DFT results

Task: estimate the SevenNet-l3i5 (machine-learned potential) result for strontium gallium tantalum sulfide (SrGaTaS5) (space group C2/c).
Answer: lowest zone-center optical phonon frequency (negative if imaginary) -36.95 1/cm

Q: What does PBEsol give for Sn6Si3Ge (space group R3m)?
A: The lowest zone-center optical phonon frequency (negative if imaginary) is 29.31 1/cm.

Task: estimate the PBEsol result for Sc3Ru2Ni (space group Cmmm).
Answer: lowest zone-center optical phonon frequency (negative if imaginary) 120.3 1/cm, λ 0.148 and electronic mean free path at T = 300 K 19.34 nm

Task: estimate the PBEsol result for ScInS2 (space group P63/mmc) (-4.5% biaxial strain in the (0001) plane).
Answer: lowest zone-center optical phonon frequency (negative if imaginary) 35.31 1/cm